Calculated properties

| compound | case | functional | remark | result |
|---|---|---|---|---|
| Cu substituting for Al at the asymmetric 31° grain boundary (-5 -3 4)/(-3 2 1) in θ-CuAl2 | lowest arrangement found, 3.63 antisite atoms per nm² | LAK + Landauer transport | the same calculation in r2SCAN missed its lab check on pure metals' clean boundaries | resistance-area product 1.16 fΩ m²; mean electron reflection probability for incidence from the (-5 -3 4) grain 52.7 %; mean electron reflection probability for incidence from the (-3 2 1) grain 51.2 %; G/A (Landauer) 0.4466 ×10¹⁵ S/m² |
| Σ51 (551)[1-10] symmetric tilt grain boundary in fcc Ag | - | r2SCAN + Landauer transport | this method missed its lab check | resistance-area product 0.129 fΩ m²; mean electron reflection probability 10.4 %; G/A (Landauer) 0.8085 ×10¹⁵ S/m² |
| the C11b MoSi2(110) / 2.8 O atoms per nm² / C11b MoSi2(110) junction | listed from the bottom up, close-packed rows parallel | PBEsol + Landauer transport | the same calculation in r2SCAN missed its lab check on sharp joins of pure metals; an idealized interface; sensitive to the cell, as the crystal has few channels | resistance-area product 2.57 fΩ m²; mean electron reflection probability 23.7 %; G/A (Landauer) 0.09238 ×10¹⁵ S/m² |
| fcc-Cu(111)/hcp-Ru(0001) heterointerface | the lowest in energy of 3 small samples, listed from the bottom up, matched at 13:12 surface cells, strained by up to 1.4%, each crystal's close-packed rows turned from the last one's by 16°, with about 50% of the atoms exchanged at random between the two interfacial planes | r2SCAN + Landauer transport | this method missed its lab check on sharp joins of pure metals; the mixing is imposed, and needn't be stable | resistance-area product 0.982 fΩ m²; ⟨R⟩ for electrons impinging from the bottom Cu lead 47.7 %; mean electron reflection probability for incidence from the upper Ru 66.4 %; G/A (Landauer) 0.5809 ×10¹⁵ S/m² |
| Σ49 (9-14)[11-2] symmetric tilt grain boundary in bcc W | - | r2SCAN + Landauer transport | this method missed its lab check | resistance-area product 1.61 fΩ m²; mean electron reflection probability 58.0 %; G/A (Landauer) 0.3595 ×10¹⁵ S/m² |
| Σ3 [1-10] (771)/(113) asymmetric tilt boundary in fcc aluminum | - | PBEsol + Landauer transport | the same calculation in r2SCAN missed its lab check | resistance-area product 0.219 fΩ m²; mean electron reflection probability for incidence from the (771) grain 22.7 %; mean electron reflection probability for incidence from the (113) grain 26.2 %; G/A (Landauer) 1.120 ×10¹⁵ S/m² |
| (11-25)[1-100] symmetric tilt GB in hcp Os | - | PBEsol + Landauer transport | the same calculation in r2SCAN missed its lab check | resistance-area product 0.869 fΩ m²; mean electron reflection probability 56.4 %; G/A (Landauer) 0.6493 ×10¹⁵ S/m² |
| Ta-terminated rock-salt TaN(111) / bcc W(110) junction | listed from the bottom up, matched at 5:6 surface cells, strained by up to 1%, each crystal's close-packed rows turned from the last one's by 19° | r2SCAN + Landauer transport | this method missed its lab check on sharp joins of pure metals; an idealized interface | resistance-area product 1.81 fΩ m²; mean electron reflection coefficient for incidence from the bottom TaN layer 78.0 %; mean electron reflection probability for incidence from the upper W 55.7 %; G/A (Landauer) 0.3691 ×10¹⁵ S/m² |
| Σ5 (310)[001] symmetric tilt grain boundary in fluorite NiSi2 | - | PBEsol + Landauer transport | the same calculation in r2SCAN missed its lab check on pure metals' clean boundaries | resistance-area product 3.51 fΩ m²; mean electron reflection probability 66.3 %; G/A (Landauer) 0.1889 ×10¹⁵ S/m² |
| bcc W(110) / L12 Al3Sc(111) junction | listed from the bottom up, matched at 12:3 surface cells, strained by up to 2.6%, close-packed rows parallel | r2SCAN + Landauer transport | this method missed its lab check on sharp joins of pure metals; an idealized interface | resistance-area product 2.49 fΩ m²; ⟨R⟩ for electrons impinging from the bottom W lead 68.8 %; R̄ for electrons incident from the upper Al₃Sc 55.0 %; G/A (Landauer) 0.2484 ×10¹⁵ S/m² |
| Σ83 (735)[11-2] symmetric tilt grain boundary in fluorite CoSi2 | - | r2SCAN + Landauer transport | this method missed its lab check on pure metals' clean boundaries; may depend on the cell's size | resistance-area product 1.62 fΩ m²; mean electron reflection probability 56.8 %; G/A (Landauer) 0.3508 ×10¹⁵ S/m² |
| the asymmetric 22° grain boundary (-1 0 -5)/(1 0 2) in C54 TiSi2 | with a the shortest axis and c the longest | r2SCAN + Landauer transport | this method missed its lab check on pure metals' clean boundaries | resistance-area product 1.86 fΩ m²; mean electron reflection probability for incidence from the (-1 0 -5) grain 50.5 %; mean electron reflection probability for incidence from the (1 0 2) grain 53.7 %; G/A (Landauer) 0.2803 ×10¹⁵ S/m² |
| the fcc Ir(111) / 2 atomic planes of hcp Ru(0001) / fcc Ir(111) junction | listed from the bottom up, strained by up to 0.4%, close-packed rows parallel, the two leads aligned | r2SCAN + Landauer transport | this method missed its lab check on sharp joins of pure metals; an idealized interface | resistance-area product 0.298 fΩ m²; mean electron reflection probability 36.1 %; G/A (Landauer) 1.214 ×10¹⁵ S/m² |
| sigma-3 [1-10] tilt boundary joining the (77-8) plane of one bcc Mo grain to the (-1-14) plane of the other | - | PBEsol + Landauer transport | the same calculation in r2SCAN missed its lab check | resistance-area product 0.697 fΩ m²; mean electron reflection probability for incidence from the (77-8) grain 46.4 %; mean electron reflection probability for incidence from the (-1-14) grain 47.1 %; G/A (Landauer) 0.6708 ×10¹⁵ S/m² |
| CsCl-type NiAl(110)–C–CsCl-type NiAl(110) junction with 3.4 C atoms per nm² | listed from the bottom up, close-packed rows parallel | PBEsol + Landauer transport | the same calculation in r2SCAN missed its lab check on sharp joins of pure metals; an idealized interface | resistance-area product 0.322 fΩ m²; mean electron reflection probability 24.9 %; G/A (Landauer) 0.7741 ×10¹⁵ S/m² |
| the CsCl-type RuAl(110) / about 10 Å of melt-quenched TiN / CsCl-type RuAl(110) junction | the lowest in energy of 3 small samples, listed from the bottom up, close-packed rows parallel | r2SCAN + Landauer transport | this method missed its lab check on sharp joins of pure metals; a learned potential made the glass | resistance-area product 5.48 fΩ m²; mean electron reflection probability 88.2 %; G/A (Landauer) 0.1610 ×10¹⁵ S/m² |